| Formula | Space group | expt. | Theory | Result |
|---|---|---|---|---|
| SbP8 | C2/m | - | r2SCAN+rVV10, for its lowest face | surface energy γ 0.22 J/m²; WF 4.43 eV |
| Ba2Ge3Si | P-3m1 | - | r2SCAN+rVV10, for its lowest face | surface energy γ 0.64 J/m²; WF 3.15 eV |
| KNaSr3Ir8Si8 | I4mm | - | r2SCAN+rVV10, for its lowest face | surface energy γ 0.24 J/m²; WF 2.20 eV |
| HgCdZn2Ti9N8 | P3m1 | - | r2SCAN, for its lowest face | surface energy γ 0.41 J/m²; WF 4.42 eV |
| cesium niobium antimonide (Cs3Nb9Sb7) | Amm2 | - | r2SCAN+rVV10, for its lowest face | surface energy γ 0.11 J/m²; WF 2.03 eV |
| chromium selenide (CrSe2) | Fd-3m | - | r2SCAN+rVV10, for its lowest face | surface energy γ 0.58 J/m²; WF 5.68 eV |
| BaSrCa4Ru8Si8 | Amm2 | - | r2SCAN, for its lowest face | surface energy γ 0.28 J/m²; WF 2.37 eV |
| KCa4Hg2TlC16 | P-3m1 | - | r2SCAN+rVV10, for its lowest face | surface energy γ 0.31 J/m²; WF 3.12 eV |
| intermetallic NaSr2Co8Al8 | P4/mmm | - | r2SCAN, for its lowest face | surface energy γ 0.27 J/m²; WF 2.60 eV |
| calcium lead fluoride (Ca2PbF6) | P-6 | - | r2SCAN+rVV10, for its lowest face | surface energy γ 0.67 J/m² |
| Mg10(CN2)9BrCl | P3m1 | - | r2SCAN+rVV10, for its lowest face | surface energy γ 0.13 J/m² |
| CsCuSnS3 | P2221 | - | r2SCAN+rVV10, for its lowest face | surface energy γ 0.33 J/m²; E_vac − E_VBM for this surface 4.42 eV |
| Na2Si7As6 | C2/m | - | r2SCAN+rVV10, for its lowest face | surface energy γ 0.31 J/m²; E_vac − E_VBM for this surface 4.96 eV |
| lithium tantalum nitride (LiTa2N3) | P3112 | - | r2SCAN, for its lowest face | surface energy γ 1.30 J/m²; WF 2.92 eV |
| CaNiO3 | Pnma | - | r2SCAN+U, for its lowest face | surface energy γ 0.66 J/m²; E_vac − E_VBM for this surface 5.44 eV |
| Hf6Ga3Ge6SiTe2 | I-4m2 | - | r2SCAN+rVV10, for its lowest face | surface energy γ 0.31 J/m²; WF 4.90 eV |
| manganese titanium oxide (MnTi3O8) | C2/m | - | r2SCAN+U, for its lowest face | surface energy γ 0.46 J/m²; E_vac − E_VBM for this surface 8.05 eV |
| tantalum vanadium boride (TaVB2) | Cmcm | - | r2SCAN, for its lowest face | surface energy γ 3.55 J/m²; WF 4.68 eV |
| CsCl-type RuSi | Pm-3m | - | r2SCAN+rVV10, for its lowest face | surface energy γ 2.01 J/m²; WF 5.05 eV |
| Li2CoN | P-3m1 | - | r2SCAN, for its lowest face | surface energy γ 0.50 J/m²; E_vac − E_VBM for this surface 2.76 eV |
| BaGeC | Cmcm | - | r2SCAN, for its lowest face | surface energy γ 0.26 J/m²; WF 2.52 eV |
| thorium telluride (Th3Te) | Cmcm | - | r2SCAN, for its lowest face | surface energy γ 0.73 J/m²; WF 2.78 eV |
| scandium tantalum carbide (ScTaC2) | R-3m | - | r2SCAN, for its lowest face | surface energy γ 1.62 J/m²; WF 4.19 eV |
| Ti3Au2C2 | R-3m | - | r2SCAN, for its lowest face | surface energy γ 0.78 J/m²; WF 3.65 eV |
| gallium titanium vanadium nitride (GaTiV2N2) | P63/mmc | - | r2SCAN, for its lowest face | surface energy γ 1.72 J/m²; WF 3.68 eV |
| intermetallic Co2Pt9 | P-3m1 | - | r2SCAN, for its lowest face | surface energy γ 0.98 J/m²; WF 4.98 eV |
| intermetallic Zr5In4 | P4/mmm | - | r2SCAN, for its lowest face | surface energy γ 1.28 J/m²; WF 3.89 eV |
| tantalum niobium carbide (TaNbC2) | P63/mmc | - | r2SCAN, for its lowest face | surface energy γ 2.49 J/m²; WF 3.50 eV |
| Ca5Ir2ICl | I4/mcm | - | r2SCAN, for its lowest face | surface energy γ 0.23 J/m²; WF 3.53 eV |
| intermetallic NaNb8In | P4/nmm | - | r2SCAN+rVV10, for its lowest face | surface energy γ 0.33 J/m²; WF 3.07 eV |
| rock-salt ZrN | - | work function 3.9 eV | PBEsol, for its lowest face | surface energy γ 1.63 J/m²; WF 2.33 eV |
| Sc13Hf15N29 | R3m | - | r2SCAN+rVV10, for its lowest face | surface energy γ 0.39 J/m²; WF 6.77 eV |